First-principles data

DFT-PBEsol run on rhombohedral CaTiF₆ (space group R3̄, rhombohedral), In-for-Ti substitution, 1 in 4 (remark: doubtful) finished: net spin moment of the cell = 0.996 μB
DFT-PBEsol run on Hf3Zr3VBi2 (space group P31m) (remark: doubtful: the average over energy may be far from the value at the Fermi level itself, and can even change the other way) finished: density of states within about 0.4 eV of the Fermi level = 0.799 states/eV per atom